Computed values

HfN (Fm-3m) / PBEsol on rescaled r2SCAN geometries (remark: not checked against measurements) / bulk ballistic G/A along [110] (T = 300 K) 1.17 ×10¹⁵ S/m²
TaC (Fm-3m) / PBEsol + non-self-consistent spin-orbit coupling on rescaled r2SCAN geometries (remark: not checked against measurements) / bulk ballistic G/A along [100] (T = 300 K) 0.948 ×10¹⁵ S/m²
Pt2Al3 (P-3m1) / RPBE on rescaled r2SCAN geometries (remark: not checked against measurements) / bulk ballistic G/A along [10-10] (T = 300 K) 0.476 ×10¹⁵ S/m²
OsAl (Pm-3m) / RPBE on rescaled r2SCAN geometries (remark: not checked against measurements) / bulk ballistic G/A along [10-1] (T = 300 K) 1.33 ×10¹⁵ S/m²
Os2Al3 (I4/mmm) / PBEsol + non-self-consistent spin-orbit coupling on rescaled r2SCAN geometries (remark: not checked against measurements) / bulk ballistic G/A along [1-1-1] (T = 300 K) 0.288 ×10¹⁵ S/m²
Al3Ir (P63/mmc) / RPBE on rescaled r2SCAN geometries (remark: not checked against measurements) / bulk ballistic G/A along [1-100] (T = 300 K) 0.255 ×10¹⁵ S/m²
Ni (Fm-3m) / PBEsol (remark: not checked against measurements) / bulk ballistic G/A along [001] (T = 300 K) 1.94 ×10¹⁵ S/m²
OsSi (Pm-3m) / r2SCAN (remark: not checked against measurements) / bulk ballistic G/A along [110] (T = 300 K) 0.457 ×10¹⁵ S/m²
Mo3Al (Pm-3n) / RPBE on rescaled r2SCAN geometries (remark: not checked against measurements) / bulk ballistic G/A along [1-10] (T = 300 K) 0.489 ×10¹⁵ S/m²